| Compound | Symmetry | System | Method | Remark | Result |
|---|---|---|---|---|---|
| cubic disodium telluride | Fm3̄m, No. 225 | +1.6% [110] uniaxial strain | HSE06@PBE | - | calculated band gap 2.79 eV |
| tetragonal LiBGeO₄ | I4̄, No. 82 | - | WC | - | calculated band gap 4.39 eV |
| Mo2AsB | P-6m2 | - | r2SCAN meta-GGA | without LO-TO splitting | highest Γ-point phonon frequency 596 cm^-1 |
| tetragonal Sr₂HgN₂ | I4/mmm, No. 139 | - | DFT (PBEsol) | - | lowest q = 0 optical phonon frequency ν_opt (minus sign if imaginary) 86.55 cm^-1; mean κ_lat (T = 300 K) 6.660 W/mK; 300 K lattice thermal conductivity (LTC) transverse to the c axis 5.396 W/mK; κph ∥ c at 300 K 9.188 W/mK; mean κ_lat of the monoisotopic crystal at T = 300 K 6.732 W/mK |